First-principles data

| formula | system | theory | remark | shortest bond length Si-Ni [Å] | longest bond length Si-Ni [Å] | bond length Si-C (to the adsorbate) [Å] |
|---|---|---|---|---|---|---|
| bare (010) surface of NiSi (space group Pnma, b < a and b < c) | surface Si atom (bonded to 4 Ni, and to C of the adsorbate; 0.1 Å above the adsorbate-free surface's top heavy atom) beside intact adsorbed CF2, surface coverage 0.89 nm⁻² | r2SCAN+rVV10 | the thin slab distorts; the surface is metastable, as it has a lower form; at best metastable, as a reacted form is lower; a bond of the surface opens | 2.31 | 2.36 | 1.99 |